{"formula": "ordered CdSe0.5Te0.5", "sg": "P3m1", "xc": "HSE06@PBE", "calculated band gap [eV]": 0.94}